Simulation summary

With PET-OMat-S (machine-learned potential), we obtain for the (100) face of vanadium niobium oxide (VNbO4) (space group Cmm2, no. 35) (6.6 Å slab) an E_surf of 0.95 J/m^2.